DFT results

Crystal, Symmetry, Functional, Result
CrNi₄Zn₃ intermetallic, P4/mmm, r2SCAN meta-GGA, ωp 2.96 eV; r.m.s. Fermi speed 2.66 ×10⁵ m/s; product of electrical resistivity ρ and carrier mean free path λ 18.4 ×10⁻¹⁶ Ω m²; smallest principal plasma frequency 2.93 eV; maximum plasma frequency 2.97 eV; ρλ product along the best axis 17.4 ×10⁻¹⁶ Ω m²
Ca₂NiCu₃ intermetallic, P6₃/mmc, r2SCAN meta-GGA, ωp 4.23 eV; r.m.s. Fermi speed 4.77 ×10⁵ m/s; product of electrical resistivity ρ and carrier mean free path λ 14.2 ×10⁻¹⁶ Ω m²; smallest principal plasma frequency 4.03 eV; maximum plasma frequency 4.59 eV; ρλ product along the best axis 12.1 ×10⁻¹⁶ Ω m²
FeV2S4, C2/m, r2SCAN meta-GGA, ωp 0.78 eV; r.m.s. Fermi speed 1.75 ×10⁵ m/s; product of electrical resistivity ρ and carrier mean free path λ 156 ×10⁻¹⁶ Ω m²; smallest principal plasma frequency 0.39 eV; maximum plasma frequency 1.18 eV; ρλ product along the best axis 73.4 ×10⁻¹⁶ Ω m²
AgAuZn intermetallic, P6̄m2, r2SCAN meta-GGA, ωp 8.58 eV; r.m.s. Fermi speed 13.2 ×10⁵ m/s; product of electrical resistivity ρ and carrier mean free path λ 8.96 ×10⁻¹⁶ Ω m²; smallest principal plasma frequency 7.98 eV; maximum plasma frequency 8.87 eV; ρλ product along the best axis 8.67 ×10⁻¹⁶ Ω m²
Tl₂RhCl₆ (thallium rhodium chloride), R3̄, r2SCAN+rVV10, ωp 1.57 eV; r.m.s. Fermi speed 2.19 ×10⁵ m/s; product of electrical resistivity ρ and carrier mean free path λ 46.5 ×10⁻¹⁶ Ω m²; smallest principal plasma frequency 1.53 eV; maximum plasma frequency 1.64 eV; ρλ product along the best axis 42.8 ×10⁻¹⁶ Ω m²
Mg₅Ga₂ intermetallic, C2/c, r2SCAN meta-GGA, ωp 3.81 eV; r.m.s. Fermi speed 6.51 ×10⁵ m/s; product of electrical resistivity ρ and carrier mean free path λ 23.8 ×10⁻¹⁶ Ω m²; smallest principal plasma frequency 3.18 eV; maximum plasma frequency 4.17 eV; ρλ product along the best axis 20.4 ×10⁻¹⁶ Ω m²
Cu3Au-type TiZn₃, -, r2SCAN meta-GGA, ωp 3.85 eV; r.m.s. Fermi speed 3.70 ×10⁵ m/s; product of electrical resistivity ρ and carrier mean free path λ 13.4 ×10⁻¹⁶ Ω m²
Zr₂Au intermetallic, C2/m, r2SCAN meta-GGA, ωp 3.15 eV; r.m.s. Fermi speed 4.18 ×10⁵ m/s; product of electrical resistivity ρ and carrier mean free path λ 22.0 ×10⁻¹⁶ Ω m²; smallest principal plasma frequency 2.89 eV; maximum plasma frequency 3.37 eV; ρλ product along the best axis 18.5 ×10⁻¹⁶ Ω m²
SrPt₂Bi₄ intermetallic, P4₂/mnm, r2SCAN+rVV10, ωp 3.32 eV; r.m.s. Fermi speed 4.95 ×10⁵ m/s; product of electrical resistivity ρ and carrier mean free path λ 23.9 ×10⁻¹⁶ Ω m²; smallest principal plasma frequency 2.96 eV; maximum plasma frequency 3.95 eV; ρλ product along the best axis 17.9 ×10⁻¹⁶ Ω m²
Ba2PbOsO6, P-1, r2SCAN meta-GGA, ωp 1.07 eV; r.m.s. Fermi speed 1.41 ×10⁵ m/s; product of electrical resistivity ρ and carrier mean free path λ 68.9 ×10⁻¹⁶ Ω m²; smallest principal plasma frequency 0.87 eV; maximum plasma frequency 1.31 eV; ρλ product along the best axis 48.2 ×10⁻¹⁶ Ω m²
Sc₇Al intermetallic, Fm3̄m, r2SCAN meta-GGA, ωp 2.49 eV; r.m.s. Fermi speed 2.69 ×10⁵ m/s; product of electrical resistivity ρ and carrier mean free path λ 22.0 ×10⁻¹⁶ Ω m²
CaPd₂O₄ (calcium palladium oxide), I4₁/a, r2SCAN meta-GGA, ωp 2.57 eV; r.m.s. Fermi speed 2.44 ×10⁵ m/s; product of electrical resistivity ρ and carrier mean free path λ 20.0 ×10⁻¹⁶ Ω m²; smallest principal plasma frequency 1.74 eV; maximum plasma frequency 2.90 eV; ρλ product along the best axis 16.8 ×10⁻¹⁶ Ω m²